Calculated properties

Q: What does PET-MAD-S 1.6 (machine-learned potential) give for CuMg$_{4}$Pd$_{3}$ (Pmmm)?
A: The energy per atom referenced to the I4/mmm atomic arrangement is 1.956 meV per atom.

Task: estimate the r²SCAN+rVV10 result for Co$_{4}$Ga$_{3}$V (Cmmm) (Cmmm order with 33% unlike pairs) (remark: doubtful: it includes the strain energy of another functional's geometry).
Answer: energy per atom referenced to the I4/mmm atomic arrangement 30.31 meV per atom

Q: What does PET-OMat-S (machine-learned potential) give for Co$_{4}$GeMn$_{3}$ (Cmmm)?
A: The energy per atom referenced to the I4/mmm atomic arrangement is 22.59 meV per atom.

Q: What does r²SCANh give for sodium actinium lead sulfide (NaAcPb₂S₄) (Cmme, No. 67) (remark: doubtful: it includes the strain energy of another functional's geometry)?
A: The energy per atom referenced to the I4/mmm atomic arrangement is 19.32 meV per atom.

Q: What does WC give for Au$_{2}$Ni (Cmcm) (remark: doubtful: it includes the strain energy of another functional's geometry)?
A: The energy per atom referenced to the I4/mmm atomic arrangement is 29.01 meV per atom.

Task: estimate the SCAN+rVV10 result for Al$_{3}$MoRu$_{4}$ (Pmmm) (remark: doubtful: it includes the strain energy of another functional's geometry).
Answer: energy per atom referenced to the I4/mmm atomic arrangement 7.893 meV per atom

Q: What does rMS-RPBEl give for Au$_{2}$Cu (Fmmm) (I4mm order) (remark: doubtful: it includes the strain energy of another functional's geometry)?
A: The energy per atom referenced to the I4/mmm atomic arrangement is 0.132 meV per atom.

Task: estimate the r²SCAN+D3(BJ) result for N$_{3}$Sc$_{2}$Ti (Cmmm) (remark: doubtful).
Answer: energy per atom referenced to the I4/mmm atomic arrangement 4.791 meV per atom

Task: estimate the SG4 result for CuMoTi$_{6}$ (Pmmm) (remark: doubtful: it includes the strain energy of another functional's geometry).
Answer: energy per atom referenced to the I4/mmm atomic arrangement -0.246 meV per atom

Task: estimate the PET-MAD-S 1.6 (machine-learned potential) result for Au$_{6}$InSn (Pmmm).
Answer: energy per atom referenced to the I4/mmm atomic arrangement 0.678 meV per atom

Q: What does r²SCAN+SOC give for Mg$_{2}$Pd$_{3}$Pt$_{9}$Sc$_{2}$ (Cm) (Cm order with 42% unlike pairs) (remark: doubtful: it includes the strain energy of another functional's geometry)?
A: The energy per atom referenced to the I4/mmm atomic arrangement is -0.667 meV per atom.

Task: estimate the HISS result for In$_{4}$NbRh$_{6}$Ti (Cmmm) (remark: doubtful: it includes the strain energy of another functional's geometry).
Answer: energy per atom referenced to the I4/mmm atomic arrangement 4.803 meV per atom

Task: estimate the PBEsol+D3(BJ) result for Ba4SbTe2I (P2) (remark: doubtful: it includes the strain energy of another functional's geometry).
Answer: energy per atom referenced to the I4/mmm atomic arrangement -1.337 meV per atom

Q: What does optB88-vdW give for Ir3CuZn4 (Cmcm) (remark: doubtful: it includes the strain energy of another functional's geometry)?
A: The energy per atom referenced to the I4/mmm atomic arrangement is -10.74 meV per atom.

Q: What does LDA give for BiSb$_{3}$Y$_{4}$ (Pmmm) (remark: doubtful: it includes the strain energy of another functional's geometry)?
A: The energy per atom referenced to the I4/mmm atomic arrangement is -0.814 meV per atom.

Task: estimate the SevenNet-0 (machine-learned potential) result for AgPt$_{2}$ (Cmcm).
Answer: energy per atom referenced to the I4/mmm atomic arrangement 6.461 meV per atom

Q: What does r²SCAN+D3(BJ) give for AgBiSb$_{2}$Te$_{4}$ (Pmmm)?
A: The energy per atom referenced to the I4/mmm atomic arrangement is -4.874 meV per atom.

Task: estimate the r2SCAN result for Al$_{3}$Ru$_{4}$Ti (P4/mmm).
Answer: energy per atom referenced to the I4/mmm atomic arrangement 5.505 meV per atom

Q: What does LDA give for Pd4Cu3Ga (Cmmm) (Cmmm order with 42% unlike pairs) (remark: doubtful: it includes the strain energy of another functional's geometry)?
A: The energy per atom referenced to the I4/mmm atomic arrangement is 6.876 meV per atom.

Q: What does OFR2 give for Mo$_{5}$TaTi$_{2}$ (P4$_{2}$/mmc) (remark: doubtful: it includes the strain energy of another functional's geometry)?
A: The energy per atom referenced to the I4/mmm atomic arrangement is 1.536 meV per atom.

Q: What does HSE06 give for Fe5CoRh2 (P42/mmc) (remark: doubtful: it includes the strain energy of another functional's geometry)?
A: The energy per atom referenced to the I4/mmm atomic arrangement is -4.943 meV per atom.

Q: What does vdW-DF-cx give for BiBrCa$_{4}$Te$_{2}$ (Cmme) (remark: doubtful: it includes the strain energy of another functional's geometry)?
A: The energy per atom referenced to the I4/mmm atomic arrangement is 16.69 meV per atom.

Task: estimate the SG4 result for Se$_{3}$SiYb$_{4}$ (P2/c) (remark: doubtful: it includes the strain energy of another functional's geometry).
Answer: energy per atom referenced to the I4/mmm atomic arrangement -10.86 meV per atom

Q: What does PET-OMat-S (machine-learned potential) give for AgAuBa$_{4}$N$_{2}$Rh$_{2}$ (P4/mmm) (P4/mmm order with 0% unlike pairs)?
A: The energy per atom referenced to the I4/mmm atomic arrangement is -1.026 meV per atom.